Simulation summary

A surface Mo atom (bonded to O and 10 Mo, and to Cl of the adsorbate; 1.1 Å below the adsorbate-free surface's top heavy atom; one of 3 alike) beside the adsorbed product of the step HfCl4 → HfCl3* + Cl* on p(2×1)-O/Mo(110) (0.5 ML, threefold hollow) (surface concentration Γ = 0.89 nm⁻²) was studied in r2SCAN+rVV10 (remark: the product may have lower forms), where its bond distance R(Mo–O) equals 2.06 angstrom, its shortest Mo–Mo bond length equals 2.61 angstrom, its d_max(Mo–Mo) equals 3.23 angstrom and its Mo(surface)-Cl(adsorbate) bond distance equals 2.62 angstrom.
A Mo atom (in Cl4MoO; bonded to O and 4 Cl, and to O of the surface) of reacted MoOCl4 (split into Cl3MoO (on O) and Cl (on Hf)) on a-HfO2 functionalized with OH at 6.7 groups/nm² (surface concentration Γ = 0.84 nm⁻²) was studied in r2SCAN+rVV10 (remark: one small patch, and a learned potential made the glass; other products may be lower), where its bond distance R(Mo–O) equals 1.67 angstrom, its length of the shortest molybdenum–chlorine bond equals 2.29 angstrom, its longest Mo–Cl bond length equals 2.91 angstrom, its Mo–O bond length to the surface equals 1.83 angstrom and its height above the topmost non-hydrogen atom of the adsorbate-free surface equals 1.8 angstrom.
A Mo atom (bonded to O and 4 Cl) of intact adsorbed MoOCl4 on TiN(111) with a mixed O/OH termination (O:OH = 2:1) filling all sites of the next N layer (surface concentration Γ = 1.08 nm⁻²) was studied in r2SCAN+rVV10 (remark: an idealized termination; a bond of the surface opens), where its bond distance R(Mo–O) equals 1.87 angstrom, its length of the shortest molybdenum–chlorine bond equals 2.27 angstrom, its longest Mo–Cl bond length equals 2.61 angstrom and its height above the topmost non-hydrogen atom of the adsorbate-free surface equals 3.5 angstrom.
A Mo atom (in ClMoO2; bonded to 2 O and Cl, and to Ir of the surface) of the adsorbed product of the step MoO2Cl2 → MoO2Cl* + Cl* on clean Ir(111) (surface concentration Γ = 0.98 nm⁻²) was studied in r2SCAN+rVV10 (remark: the product may have lower forms), where its bond distance R(Mo–O) equals 1.77 angstrom, its bond distance R(Mo–Cl) equals 2.26 angstrom, its Mo–Ir bond length to the surface equals 2.46 angstrom and its height above the topmost non-hydrogen atom of the adsorbate-free surface equals 2.2 angstrom.
A Mo atom (in Cl3MoO; bonded to O and 3 Cl, and to Co of the surface) of the adsorbed product of the step MoOCl4 → MoOCl3* + Cl* on clean Co(0001) (surface concentration Γ = 1.19 nm⁻²) was studied in r2SCAN+rVV10 (remark: the product may have lower forms), where its bond distance R(Mo–O) equals 1.98 angstrom, its length of the shortest molybdenum–chlorine bond equals 2.37 angstrom, its longest Mo–Cl bond length equals 2.59 angstrom, its Mo–Co bond length to the surface equals 2.23 angstrom and its height above the topmost non-hydrogen atom of the adsorbate-free surface equals 1.9 angstrom.
Within r2SCAN+rVV10, a Mo atom (in ClMoO2; bonded to 2 O and Cl, and to 2 O of the surface) of the adsorbed product of the step MoO2Cl2 → MoO2Cl* + Cl* on clean h-La2O3(0001) surface (surface concentration Γ = 0.83 nm⁻²) (remark: the product may have lower forms) is found to have a bond distance R(Mo–O) of 1.76 angstrom, a bond distance R(Mo–Cl) of 2.29 angstrom, a shortest adsorbate–surface Mo–O distance of 1.76 angstrom, a maximum Mo–O bond distance to the substrate of 2.22 angstrom and a height above the topmost non-hydrogen atom of the adsorbate-free surface of 2.1 angstrom.